DFT results

* SnGa4Te7 in Pc: r2SCAN+rVV10 shifted to the HSE06 gap refractive index at 589 nm (along a) 3.48, refractive index at 589 nm (along b) 3.56, refractive index at 589 nm (perpendicular to the ab plane) 3.80
* Ba2CaB2O6 in C2/m: r2SCAN shifted to the HSE06 gap refractive index at 589 nm (at 17° from c) 1.73, refractive index at 589 nm (along b) 1.80, refractive index at 589 nm (at 12° from a) 1.82
* Bi2CuO3(SO4) in C2/c: r2SCAN shifted to the HSE06 gap refractive index at 589 nm (along c) 1.91, refractive index at 589 nm (perpendicular to the bc plane) 2.01, refractive index at 589 nm (along b) 2.12
* C12H10CuIN6 in P-1: r2SCAN+rVV10 shifted to the HSE06 gap refractive index at 589 nm (at 50° from a) 1.76, refractive index at 589 nm (at 36° from c) 2.19, refractive index at 589 nm (at 38° from b) 2.25
* CsCl3 in R-3m: r2SCAN+rVV10 shifted to the HSE06 gap refractive index at 589 nm (across c) 1.62, refractive index at 589 nm (along c) 2.68
* MnPb2TlCl8 in P2/m: r2SCAN+U+rVV10 shifted to the HSE06 gap refractive index at 589 nm (nearly perpendicular to the bc plane) 1.97, refractive index at 589 nm (at 8° from c) 2.06, refractive index at 589 nm (along b) 2.09
* URb2Te2Se in C2/m: r2SCAN+rVV10 shifted to the HSE06 gap refractive index at 589 nm (along b) 1.75, refractive index at 589 nm (perpendicular to the ab plane) 2.27, refractive index at 589 nm (along a) 6.41
* W2CuTbO8 in P-1: r2SCAN shifted to the HSE06 gap refractive index at 589 nm (at 28° from c) 2.21, refractive index at 589 nm (at 32° from a) 2.36, refractive index at 589 nm (at 35° from b) 2.46
* BaSI in C2/m: r2SCAN+rVV10 shifted to the HSE06 gap refractive index at 589 nm (at 31° from a) 2.01, refractive index at 589 nm (at 33° from c) 2.10, refractive index at 589 nm (along b) 2.22
* C10H8Cl2I2N2Pt in C2/c: r2SCAN+rVV10 shifted to the HSE06 gap refractive index at 589 nm (along b) 1.84, refractive index at 589 nm (at 9° from c) 2.00, refractive index at 589 nm (nearly perpendicular to the bc plane) 2.22
* RbI2Br in Cm: r2SCAN+rVV10 shifted to the HSE06 gap refractive index at 589 nm (at 46° from c) 1.76, refractive index at 589 nm (along b) 1.78, refractive index at 589 nm (at 33° from a) 3.12
* Zn2NBr in Pnma: r2SCAN shifted to the HSE06 gap refractive index at 589 nm (along a) 2.17, refractive index at 589 nm (along b) 2.21, refractive index at 589 nm (along c) 2.22
* BaSb in P-62m: r2SCAN+rVV10 shifted to the HSE06 gap refractive index at 589 nm (across c) 2.89, refractive index at 589 nm (along c) 5.34
* C7H6N4NiS2 in P21/c: r2SCAN+rVV10 shifted to the HSE06 gap refractive index at 589 nm (nearly perpendicular to the bc plane) 1.77, refractive index at 589 nm (at 4° from c) 1.85, refractive index at 589 nm (along b) 2.03
* C32H30Cu2N6O6 in P-1: r2SCAN+rVV10 shifted to the HSE06 gap refractive index at 589 nm (at 22° from a) 1.52, refractive index at 589 nm (at 29° from c) 1.88, refractive index at 589 nm (at 55° from b) 1.91
* Zn2Br3Cl in Pmm2: r2SCAN+rVV10 shifted to the HSE06 gap refractive index at 589 nm (along a) 1.89, refractive index at 589 nm (along b) 1.92, refractive index at 589 nm (along c) 1.91
* BaIn2ZrF8 in P2/m: r2SCAN shifted to the HSE06 gap refractive index at 589 nm (at 15° from c) 1.73, refractive index at 589 nm (along b) 1.83, refractive index at 589 nm (at 18° from a) 1.86
* Fe2LiCsBr8 in C2/m: r2SCAN+U+rVV10 shifted to the HSE06 gap refractive index at 589 nm (at 39° from a) 1.97, refractive index at 589 nm (nearly perpendicular to the ac plane) 1.98, refractive index at 589 nm (at 50° from c) 2.01
* PtF5 in C2/c: r2SCAN+rVV10 shifted to the HSE06 gap refractive index at 589 nm (along c) 2.52, refractive index at 589 nm (along b) 2.67, refractive index at 589 nm (perpendicular to the bc plane) 2.70
* NaLi2GaSb2 in Pmc21: r2SCAN shifted to the HSE06 gap refractive index at 589 nm (along a) 4.30, refractive index at 589 nm (along b) 4.39, refractive index at 589 nm (along c) 4.39
* AuFr2OH in P21/m: r2SCAN+rVV10 shifted to the HSE06 gap refractive index at 589 nm (at 47° from c) 2.16, refractive index at 589 nm (at 28° from a) 2.22, refractive index at 589 nm (along b) 2.22
* ZrHfSe6 in Pm: r2SCAN+rVV10 shifted to the HSE06 gap refractive index at 589 nm (perpendicular to the ab plane) 3.12, refractive index at 589 nm (along b) 3.99, refractive index at 589 nm (along a) 4.10
* pharmacolite (CaHAsO4·2H2O): r2SCAN+rVV10 shifted to the HSE06 gap refractive index at 589 nm (at 43° from c) 1.61, refractive index at 589 nm (at 11° from a) 1.63, refractive index at 589 nm (along b) 1.64; vs observed: refractive index 1.589 (pharmacolite, at 589 nm, single listed value)
* Li2Ba3V2O7Cl4 in C2/m: r2SCAN shifted to the HSE06 gap refractive index at 589 nm (at 34° from a) 1.83, refractive index at 589 nm (along b) 1.88, refractive index at 589 nm (at 34° from c) 1.92